Simulation summary

monoclinic ZnNiP4O12(100) surface (C2/c), outermost layer O, subsurface PO and, on the other side, outermost layer O, subsurface O and O | r²SCAN+U | mean surface energy 0.80 J/m² | filled surface states above valence top 0.47 eV | empty surface states below conduction bottom 0.69 eV | mean tensile surface stress averaged over directions 1.9 N/m
hexagonal La3ZnAlS7 (P6_3), aluminum vacancy (V(Al)) | r²SCAN with HSE06 band edges (remark: further charges may be stable) | transition level above valence band (-1/-3) 1.67 eV | transition level below conduction band (-1/-3) 1.64 eV
SixNb1−xC (x = 0.967) (F-43m), substitutionally disordered alloy | r²SCAN | formation energy -0.24 eV/atom
4H-BaRuO3(0001) surface, outermost layer BaO3, subsurface Ru | r²SCAN | work function 3.58 eV